Relaxed structures from a DFT study of interstitial Cu at the Al core of the perfect 60° dislocation in AlAs (F-43m)

They can include metastable forms and reference structures, such as a clean host or a free molecule. Learned potentials proposed many of the starting structures, and made any amorphous part.

The defect in the dipole's cell (Al288As288Cu, charge -2, net moment 1 μB), relaxed in r2SCAN:
577
Lattice="18.933 -19.7561 -0.9002 22.6942 19.7561 0.4501 0 0 16.0645" pbc="T T T"
As 24.83 -0.421 -0.248
As 23.023 -3.702 -0.015
Al 18.326 -2.876 -0.027
Al 25.336 -2.853 -0.007
As 20.879 -6.991 0.147
Al 23.189 -6.164 0.119
As 16.085 -3.751 0.068
As 30.372 -3.414 0.128
As 20.671 -16.868 0.206
Al 23.04 -16.034 0.204
As 23.203 -13.564 0.228
Al 25.563 -12.767 0.239
As 25.619 -10.275 0.212
Al 20.935 -9.454 0.212
Al 27.963 -9.43 0.245
As 27.973 -6.913 0.175
Al 16.258 -6.196 0.219
Al 30.314 -5.971 0.226
Cu 30.781 0.796 0.184
Al 16.131 -16.06 0.264
As 16.286 -13.602 0.328
Al 18.586 -12.751 0.263
As 18.629 -10.292 0.264
Al 14.056 -9.503 0.391
As 14.002 -7.072 0.397
Al 11.622 -3.015 0.425
Al 32.938 -2.781 0.395
As 11.119 -0.634 0.354
As 11.77 -10.323 0.52
As 33.787 -0.445 0.542
Al 9.457 -6.381 0.628
As 40.523 -0.44 0.587
Al 36.107 0.406 0.586
As 7.136 -7.059 0.739
As 9.449 -3.996 0.755
As 36.526 2.847 0.779
Al 5.165 -2.839 0.889
Al 34.463 7.014 0.911
Al 1.246 0.449 1.043
Al 32.143 3.901 0.982
As 32.148 6.315 1.025
As 5.75 -0.424 1.081
Al 8.189 0.34 1.08
As 8.854 2.76 1.131
Al 29.836 10.282 1.123
As 29.905 3.05 1.24
Al 11.357 3.467 1.248
As 11.328 6.015 1.228
Al 27.558 7.118 1.231
As 13.67 9.458 1.238
As 27.523 9.537 1.231
As 25.319 6.179 1.329
Al 13.661 6.939 1.298
As 20.679 9.447 1.335
Al 16.021 10.273 1.304
Al 22.988 10.29 1.314
As 16.092 12.754 1.294
As 23.044 12.752 1.333
Al 18.449 13.566 1.341
Al 25.348 13.618 1.299
As 16.248 2.844 1.43
Al 25.473 3.723 1.416
As 18.409 6.152 1.374
Al 20.721 6.982 1.374
As 18.668 16.029 1.389
As 25.535 16.073 1.372
Al 21.041 16.887 1.405
As 14.411 -0.527 1.526
As 23.215 2.86 1.487
Al 18.561 3.684 1.466
Al 16.655 0.39 1.633
As 21.344 -0.44 1.717
As 28.261 -0.388 1.722
Al 23.612 0.417 1.714
As 19.513 -3.716 2.003
As 26.619 -3.655 2.04
Al 21.795 -2.877 1.964
As 24.397 -6.977 2.141
Al 19.697 -6.172 2.147
Al 14.913 -2.917 2.057
Al 28.97 -2.744 2.068
Al 19.55 -16.035 2.223
Al 22.049 -12.74 2.238
As 22.103 -10.273 2.222
Al 24.433 -9.452 2.211
As 17.416 -7.019 2.226
Al 26.725 -6.127 2.163
As 17.226 -16.902 2.259
As 19.722 -13.574 2.264
Al 15.169 -12.763 2.349
As 29.122 -10.318 2.27
Al 17.479 -9.471 2.277
As 31.479 -6.881 2.265
As 15.194 -10.319 2.383
Al 12.858 -6.273 2.422
Al 33.867 -6.142 2.394
As 12.736 -3.853 2.414
As 34.051 -3.673 2.424
Al 10.622 -9.545 2.549
Al 36.482 -2.865 2.497
Al 32.687 0.588 2.47
As 10.599 -7.139 2.611
As 37.121 -0.459 2.604
Al 39.457 0.415 2.608
Al 30.173 0.862 2.569
Al 6.048 -6.217 2.772
Al 8.445 -3.107 2.801
Al 35.466 3.738 2.809
As 6.132 -3.78 2.874
As 33.183 2.986 2.942
As 35.573 6.177 2.893
As 9.014 -0.734 3.104
As 2.312 -0.404 3.053
Al 4.687 0.445 3.087
As 5.245 2.877 3.111
Al 7.677 3.633 3.137
Al 31.007 7.098 3.054
As 30.989 9.512 3.108
Al 28.781 3.948 3.231
As 7.786 6.126 3.154
As 28.702 6.361 3.216
Al 10.159 6.912 3.218
Al 12.506 10.346 3.227
As 12.661 2.733 3.287
As 14.881 6.132 3.327
Al 24.177 7.004 3.34
As 17.192 9.444 3.322
As 24.121 9.46 3.316
Al 19.523 10.27 3.342
Al 26.404 10.326 3.26
As 19.592 12.737 3.35
As 26.434 12.765 3.295
Al 21.921 13.582 3.35
Al 13.128 0.267 3.433
As 26.625 2.873 3.41
Al 14.989 3.645 3.4
As 21.888 6.158 3.388
Al 17.215 6.967 3.369
As 22.134 16.042 3.408
Al 24.469 16.924 3.393
As 19.767 2.859 3.498
Al 22.054 3.698 3.482
As 17.88 -0.441 3.686
Al 20.154 0.41 3.694
Al 27.046 0.425 3.697
As 24.784 -0.432 3.758
As 23.018 -3.709 4
Al 18.327 -2.874 3.99
Al 25.329 -2.855 4.004
Al 23.186 -6.168 4.135
As 16.086 -3.749 4.085
As 30.368 -3.401 4.147
As 20.667 -16.869 4.225
Al 23.038 -16.035 4.222
As 23.203 -13.565 4.245
As 25.619 -10.274 4.228
Al 20.932 -9.456 4.228
As 20.876 -6.995 4.163
As 27.974 -6.91 4.191
Al 16.26 -6.194 4.235
Al 30.312 -5.959 4.244
Al 16.116 -16.064 4.276
As 16.279 -13.606 4.343
Al 18.58 -12.754 4.278
Al 25.563 -12.767 4.256
As 18.626 -10.295 4.28
Al 27.963 -9.427 4.261
Al 14.06 -9.499 4.406
As 14.005 -7.069 4.413
Al 11.622 -3.016 4.44
Al 32.938 -2.734 4.415
As 11.118 -0.635 4.369
As 11.776 -10.313 4.534
As 33.663 -0.367 4.535
Al 9.456 -6.384 4.645
As 40.508 -0.44 4.621
Al 36.009 0.402 4.596
As 7.136 -7.065 4.756
As 9.449 -3.998 4.771
As 36.513 2.837 4.79
Al 5.166 -2.839 4.906
Al 34.472 7.026 4.919
Al 32.141 3.928 4.984
As 32.16 6.338 5.03
As 5.753 -0.424 5.099
Al 8.191 0.341 5.097
Al 1.236 0.448 5.068
As 8.855 2.76 5.148
Al 29.838 10.274 5.141
Al 30.29 0.878 5.232
As 11.329 6.016 5.245
As 29.851 3.27 5.265
Al 11.358 3.468 5.264
As 25.324 6.177 5.343
Al 13.661 6.941 5.314
Al 27.576 7.085 5.26
As 13.67 9.46 5.253
As 27.531 9.513 5.255
Al 16.02 10.278 5.321
Al 22.987 10.289 5.33
As 16.089 12.761 5.313
As 23.044 12.75 5.35
Al 25.347 13.62 5.314
As 16.247 2.844 5.446
Al 25.483 3.722 5.406
As 18.409 6.151 5.39
Al 20.721 6.982 5.389
As 20.679 9.447 5.352
Al 18.447 13.57 5.359
As 18.658 16.033 5.41
As 25.536 16.074 5.388
Al 21.033 16.886 5.424
As 14.409 -0.528 5.54
As 23.224 2.859 5.503
Al 18.56 3.684 5.482
Al 16.653 0.39 5.647
As 21.354 -0.437 5.744
Al 23.626 0.417 5.741
As 28.248 -0.336 5.759
As 19.514 -3.715 6.02
As 26.62 -3.645 6.05
Al 21.797 -2.876 5.98
Al 14.912 -2.917 6.073
Al 28.957 -2.702 6.075
Al 19.54 -16.037 6.238
As 22.102 -10.272 6.237
Al 24.433 -9.45 6.227
As 17.417 -7.018 6.243
As 24.399 -6.974 6.157
Al 19.698 -6.17 6.164
Al 26.727 -6.119 6.176
As 17.212 -16.905 6.273
As 19.718 -13.575 6.279
Al 22.046 -12.741 6.253
As 29.122 -10.317 6.286
Al 17.48 -9.469 6.293
As 31.478 -6.879 6.279
Al 15.169 -12.759 6.364
As 15.195 -10.316 6.399
Al 12.857 -6.275 6.438
Al 33.863 -6.126 6.411
As 12.736 -3.854 6.43
As 34.034 -3.652 6.447
Al 36.465 -2.863 6.518
Al 32.512 0.66 6.503
Al 10.622 -9.549 6.565
As 10.599 -7.142 6.627
As 37.044 -0.446 6.623
Al 39.407 0.417 6.627
Al 6.049 -6.217 6.786
Al 8.447 -3.107 6.817
Al 35.465 3.749 6.813
As 6.134 -3.781 6.89
As 33.186 3.008 6.943
As 35.574 6.186 6.905
As 9.017 -0.734 7.12
As 2.312 -0.406 7.071
Al 4.687 0.445 7.104
As 5.245 2.877 7.128
Al 31.014 7.084 7.072
As 30.99 9.501 7.126
Al 7.677 3.633 7.153
As 7.786 6.126 7.17
Al 10.159 6.912 7.234
Al 12.506 10.349 7.241
As 12.662 2.734 7.303
Al 28.775 3.916 7.317
As 14.882 6.133 7.343
As 28.713 6.336 7.272
As 17.192 9.445 7.338
As 24.122 9.457 7.331
Al 26.403 10.329 7.269
As 26.435 12.767 7.307
Al 13.13 0.267 7.449
As 26.598 2.915 7.445
Al 14.99 3.645 7.416
As 21.887 6.159 7.402
Al 17.215 6.968 7.385
Al 24.176 7 7.353
Al 19.523 10.27 7.358
As 19.592 12.737 7.365
Al 21.922 13.581 7.365
As 22.134 16.04 7.424
Al 24.469 16.922 7.41
As 19.767 2.859 7.512
Al 22.055 3.7 7.493
As 17.874 -0.443 7.7
Al 20.145 0.409 7.708
Al 27.096 0.508 7.726
As 24.846 -0.415 7.787
As 23.025 -3.699 8.016
Al 18.326 -2.875 8.005
Al 25.338 -2.849 8.018
Al 23.19 -6.163 8.15
As 16.085 -3.751 8.101
As 20.663 -16.87 8.237
Al 23.035 -16.035 8.236
As 25.618 -10.276 8.244
Al 20.933 -9.454 8.244
As 20.88 -6.991 8.179
As 27.97 -6.913 8.205
As 30.348 -3.412 8.158
Al 16.108 -16.065 8.29
As 23.201 -13.565 8.26
Al 18.579 -12.754 8.293
Al 25.561 -12.768 8.271
As 18.628 -10.294 8.296
Al 27.961 -9.429 8.276
Al 16.258 -6.196 8.251
Al 30.306 -5.965 8.257
As 16.277 -13.606 8.358
Al 14.056 -9.504 8.422
As 14.002 -7.073 8.429
Al 32.89 -2.734 8.436
As 11.12 -0.635 8.386
Al 11.623 -3.016 8.457
As 11.771 -10.324 8.551
As 40.492 -0.439 8.625
As 33.506 -0.329 8.559
Al 35.915 0.421 8.608
Al 9.457 -6.383 8.66
As 7.137 -7.063 8.772
As 9.45 -3.997 8.787
As 36.497 2.842 8.803
Al 5.168 -2.84 8.921
Al 34.465 7.013 8.936
Al 32.152 3.888 8.996
As 5.757 -0.426 9.113
Al 8.194 0.34 9.113
Al 1.226 0.449 9.078
As 32.153 6.305 9.053
As 8.856 2.76 9.164
Al 29.839 10.278 9.154
As 29.907 3.071 9.28
Al 11.358 3.468 9.28
As 11.329 6.016 9.26
Al 13.661 6.941 9.329
Al 27.561 7.117 9.27
As 13.67 9.461 9.268
As 27.525 9.536 9.269
Al 16.019 10.281 9.336
Al 22.989 10.287 9.344
As 16.088 12.766 9.325
Al 25.35 13.615 9.331
Al 25.464 3.733 9.448
As 18.409 6.151 9.406
As 25.318 6.187 9.365
Al 20.722 6.981 9.405
As 20.68 9.445 9.367
As 23.046 12.748 9.364
Al 18.448 13.571 9.373
As 18.658 16.033 9.422
As 25.538 16.069 9.403
Al 21.032 16.885 9.437
As 16.248 2.844 9.462
As 23.211 2.861 9.522
Al 18.561 3.684 9.497
As 14.41 -0.527 9.558
Al 16.654 0.39 9.665
Al 23.615 0.42 9.74
As 21.347 -0.439 9.75
As 28.276 -0.362 9.794
As 19.514 -3.715 10.035
Al 21.797 -2.876 9.995
As 26.62 -3.649 10.07
Al 14.913 -2.917 10.089
Al 28.969 -2.742 10.111
Al 24.433 -9.45 10.243
As 24.398 -6.975 10.173
Al 19.699 -6.17 10.179
Al 26.727 -6.124 10.193
As 17.21 -16.904 10.284
Al 19.54 -16.037 10.251
As 19.718 -13.575 10.294
Al 22.046 -12.741 10.269
As 22.102 -10.272 10.253
As 29.122 -10.317 10.301
Al 17.481 -9.467 10.309
As 17.418 -7.016 10.258
As 31.479 -6.879 10.293
Al 15.175 -12.755 10.382
As 15.197 -10.313 10.415
Al 33.863 -6.124 10.423
As 12.736 -3.854 10.446
As 34.034 -3.645 10.45
Al 30.214 0.913 10.412
Al 12.858 -6.274 10.454
Al 36.468 -2.862 10.529
Al 10.623 -9.547 10.58
As 10.6 -7.141 10.643
As 37.017 -0.437 10.611
Al 39.394 0.419 10.628
Al 32.682 0.651 10.697
Al 6.049 -6.218 10.803
Al 8.447 -3.108 10.833
Al 35.495 3.762 10.841
As 6.133 -3.781 10.906
As 35.579 6.195 10.926
As 33.213 3.034 10.982
As 9.016 -0.734 11.137
As 2.316 -0.406 11.074
Al 4.689 0.445 11.115
As 5.245 2.877 11.141
Al 31.018 7.09 11.083
As 30.991 9.505 11.14
Al 7.677 3.633 11.167
As 7.786 6.126 11.185
Al 10.16 6.912 11.25
As 12.662 2.733 11.319
Al 28.785 3.949 11.253
As 28.71 6.357 11.26
Al 12.507 10.348 11.257
Al 26.403 10.328 11.294
As 26.435 12.766 11.328
Al 14.989 3.645 11.431
As 14.881 6.132 11.358
As 21.886 6.159 11.421
Al 17.215 6.966 11.399
Al 24.173 7.007 11.374
As 17.192 9.443 11.35
As 24.12 9.462 11.35
Al 19.523 10.269 11.372
As 19.594 12.735 11.378
Al 21.923 13.579 11.379
As 22.137 16.038 11.434
Al 24.471 16.922 11.422
Al 13.129 0.267 11.466
As 19.765 2.859 11.531
As 26.619 2.896 11.45
Al 22.05 3.699 11.516
As 17.879 -0.441 11.717
Al 20.152 0.41 11.725
Al 27.023 0.455 11.733
As 24.783 -0.434 11.792
As 23.019 -3.707 12.033
Al 18.328 -2.874 12.022
Al 25.332 -2.859 12.037
As 16.086 -3.749 12.117
As 20.878 -6.993 12.195
As 27.972 -6.913 12.223
Al 23.188 -6.168 12.167
As 30.363 -3.419 12.185
As 20.666 -16.869 12.25
Al 16.127 -16.062 12.311
Al 23.037 -16.035 12.25
As 23.202 -13.565 12.276
Al 18.583 -12.752 12.311
Al 25.562 -12.767 12.287
As 18.628 -10.293 12.312
As 25.618 -10.275 12.26
Al 20.933 -9.455 12.26
Al 27.962 -9.43 12.293
Al 16.26 -6.194 12.267
Al 30.312 -5.976 12.277
As 16.282 -13.603 12.376
Al 14.06 -9.498 12.439
As 14.004 -7.068 12.445
As 11.119 -0.636 12.402
Al 11.622 -3.017 12.473
Al 32.916 -2.765 12.462
As 11.775 -10.314 12.568
As 40.508 -0.439 12.615
Al 9.457 -6.384 12.677
As 33.629 -0.381 12.68
Al 36.005 0.416 12.66
As 7.136 -7.066 12.788
As 9.449 -3.998 12.804
As 36.522 2.846 12.827
Al 5.167 -2.838 12.937
Al 32.162 3.927 13.02
Al 34.474 7.026 12.957
As 5.754 -0.424 13.128
Al 8.191 0.34 13.128
Al 1.237 0.449 13.082
As 32.159 6.336 13.073
As 8.855 2.76 13.179
Al 29.838 10.274 13.171
As 29.875 3.227 13.279
Al 11.358 3.467 13.296
As 11.329 6.015 13.276
Al 13.661 6.94 13.345
Al 27.572 7.088 13.294
As 13.671 9.459 13.284
As 27.53 9.514 13.287
Al 16.021 10.276 13.348
As 16.091 12.759 13.333
Al 25.346 13.622 13.346
Al 25.476 3.73 13.45
As 18.407 6.151 13.421
As 25.32 6.182 13.378
Al 20.719 6.982 13.422
As 20.678 9.447 13.383
Al 22.986 10.29 13.363
As 23.044 12.751 13.381
Al 18.45 13.569 13.385
As 18.664 16.032 13.429
As 25.536 16.075 13.419
Al 21.039 16.885 13.449
As 16.246 2.843 13.478
As 23.22 2.86 13.537
Al 18.558 3.684 13.514
As 14.41 -0.528 13.573
Al 16.653 0.39 13.679
Al 30.278 0.878 13.687
As 21.35 -0.438 13.774
As 28.224 -0.374 13.775
Al 23.619 0.419 13.776
Al 21.797 -2.876 14.014
As 19.515 -3.714 14.052
As 26.618 -3.652 14.088
Al 14.912 -2.917 14.105
Al 28.964 -2.738 14.122
As 24.399 -6.975 14.19
Al 19.699 -6.17 14.196
Al 26.727 -6.126 14.211
As 17.227 -16.901 14.305
Al 19.552 -16.034 14.269
As 19.723 -13.573 14.311
Al 22.05 -12.739 14.285
As 22.103 -10.271 14.27
As 29.121 -10.319 14.318
Al 17.482 -9.467 14.326
Al 24.434 -9.45 14.26
As 17.418 -7.016 14.275
As 31.481 -6.888 14.312
Al 15.178 -12.753 14.4
As 15.198 -10.312 14.432
Al 33.87 -6.15 14.438
Al 12.857 -6.274 14.471
As 12.736 -3.854 14.463
As 34.057 -3.683 14.463
Al 36.488 -2.871 14.546
Al 10.621 -9.548 14.599
As 37.124 -0.461 14.623
Al 39.462 0.416 14.64
As 10.599 -7.141 14.66
Al 32.701 0.666 14.735
Al 6.048 -6.215 14.817
Al 8.446 -3.106 14.849
As 6.132 -3.779 14.922
Al 35.504 3.765 14.857
As 35.582 6.198 14.945
As 33.217 3.048 14.994
As 2.312 -0.403 15.09
Al 4.686 0.445 15.131
Al 31.011 7.09 15.109
As 9.016 -0.733 15.153
As 5.244 2.877 15.157
Al 7.677 3.632 15.183
As 7.786 6.125 15.201
As 30.988 9.505 15.159
As 12.661 2.733 15.336
Al 28.783 3.909 15.344
As 28.714 6.329 15.297
Al 10.159 6.911 15.266
Al 12.507 10.341 15.274
Al 26.4 10.333 15.3
As 26.433 12.771 15.339
Al 14.989 3.645 15.448
As 14.881 6.132 15.375
As 21.884 6.159 15.435
Al 17.215 6.967 15.416
Al 24.173 7.002 15.389
As 17.192 9.444 15.367
As 24.12 9.459 15.364
Al 19.522 10.27 15.39
As 19.592 12.737 15.395
Al 21.921 13.582 15.396
Al 24.471 16.924 15.44
Al 13.13 0.267 15.482
As 19.766 2.859 15.545
As 26.606 2.902 15.47
Al 22.053 3.7 15.529
As 22.135 16.042 15.452
As 17.873 -0.443 15.732
Al 20.144 0.41 15.741
Al 27.081 0.487 15.753
